First-principles data

[GGA-PBE] ZrHfO4 in P-4m2, tetragonal, under biaxial strain of -0.8% in the (001) plane: mean electron mass = 0.91 m_e
[GGA-PBE] ScLu2AlO6 in P-6m2: mean electron mass = 0.88 m_e
[GLLB-SC] RbCl in Pm-3m: mean electron mass = 0.41 m_e; vs experiment: RbCl (phase not stated): electron mass 1.03 m_e (polaron mass, at 5 K or lower, cyclotron resonance)
[GGA-PBE] Li2SiO3 in Cmc21, -2.4% biaxial strain in the (100) plane: mean electron mass = 0.57 m_e
[GGA-PBEsol] GaIn2ScO6 in R3, rhombohedral, -1% [1-100] uniaxial strain: mean electron mass = 0.28 m_e
[GGA-PBE] Ti2PbCaO6 in I-42m, tetragonal (remark: doubtful): mean electron mass = 0.83 m_e
[SCAN] Al2Ga3InN6 in Cm, monoclinic: mean electron mass = 0.21 m_e
[MS2] Al5C3N in P63/mmc, hexagonal, -2% [0001] uniaxial strain: mean electron mass = 0.34 m_e
[PBE+D3(BJ)] W4S5Se3 in P3m1, trigonal: mean electron mass = 0.54 m_e
[PBE+D3(BJ)] Mo2Se3Te in Pmm2, orthorhombic (remark: doubtful): mean electron mass = 0.77 m_e
[mBJ] Hf3Sr2BaO9 in P4/mmm, tetragonal: mean electron mass = 0.56 m_e
[LDA] Y2ScBN4 in Cm: mean electron mass = 1.05 m_e
[r2SCAN+D3(BJ)] CdSnSe2, freestanding sheet, uniaxial Δa/a_0 = +3%, with a the shortest lattice vector: mean electron mass = 0.33 m_e
[PW91] AlSb in F-43m, +3% biaxial strain in the (001) plane (remark: doubtful: the result may have an error that comes from the set-up or the analysis): mean electron mass = 0.32 m_e; vs experiment: unstrained AlSb (F-43m): electron mass 0.3 m_e (approximate)
[GLLB-SC] high quartz (SiO2), (10-10) plane strained biaxially by +1.6%, remaining dimensions unchanged: mean electron mass = 0.55 m_e; vs experiment: SiO2 (amorphous): electron mass 0.5 m_e (film, tunnelling effective mass, thermally grown thin oxide, Fowler-Nordheim tunnelling)
[PW91] SnTiPb2O6 in P4/mmm, tetragonal (remark: doubtful): mean electron mass = 0.71 m_e
[AM05] ScNbO4 in Cmmm, +2.4% shear strain between [100] and [001]: mean electron mass = 0.82 m_e
[GGA-PBE] MgSr2B2O6 in C2/m, monoclinic, under biaxial strain of -1.5% in the (010) plane: mean electron mass = 0.55 m_e
[GGA-PBE] Sn3Si5 in C2/c, monoclinic, -3.6% [100] uniaxial strain (remark: doubtful: the gap is so narrow that the bands may be inverted): mean electron mass = 0.28 m_e
[GLLB-SC] GeSiN2O in Cc, -1% uniaxial strain along [010]: mean electron mass = 0.44 m_e
[r²SCAN] Cd2MgSe3 in P21, monoclinic: mean electron mass = 0.15 m_e
[r²SCAN] PbGeSi2O8 in C2, monoclinic: mean electron mass = 0.82 m_e
[GGA-PBEsol] AlGaScN3 in P3m1, trigonal: mean electron mass = 0.46 m_e
[r2SCAN+rVV10] ZrOS in P213, cubic: mean electron mass = 0.96 m_e
[r²SCAN] AlScLa2O6 in I4/m, tetragonal, under biaxial strain of +1.6% in the (001) plane: mean electron mass = 0.71 m_e
[SCAN] β-Si3N4 in P63/m: mean electron mass = 0.49 m_e; vs experiment: Si3N4 (amorphous): electron mass 0.5 m_e (film, approximate value)
[GGA-PBE] CdZnP2S6, freestanding sheet, strained +1% along both in-plane axes: mean electron mass = 0.25 m_e
[PBE+D3(BJ)] Ge3Si3N8 in C2, monoclinic, under biaxial strain of -1.2% in the (010) plane: mean electron mass = 0.40 m_e
[PBE+D3(BJ)] SnSb2O6 in R3, rhombohedral, +0.5% [11-20] uniaxial strain: mean electron mass = 1.31 m_e
[GGA-PBEsol] Ga3AlSbP3 in R3m, rhombohedral, lattice fixed to that of AlGa3AsP3: mean electron mass = 0.20 m_e
[GGA-PBEsol] NbAlO4 in P-4m2, tetragonal (remark: doubtful): mean electron mass = 0.70 m_e
[mBJ] Cd5S3Se2 in R3m, rhombohedral, at 8 GPa: mean electron mass = 0.22 m_e